Formula, Symmetry, Case, Functional, Sb Mössbauer isomer shift with respect to InSb [mm/s], Antimony nuclear quadrupole coupling e²Qq [mm/s], zz component of the Sb electric-field-gradient tensor in its principal axis system [×10²¹ V/m²], EFG asymmetry parameter η at the Sb site
CaSbAsO6, P-31c, 121Sb Mössbauer spectrum, DFT (r2SCAN), 7.95, -2.57, 5.86, 0.00